Calculated properties

W3MoS2Te6 (Pm, no. 6), chlorine incorporated on the tellurium sublattice (Cl_{Te}) (site 1 of 6), 16.7% Cl doping
functional: LDA
density of states within about 0.4 eV of the Fermi level: 0.279 states/eV per atom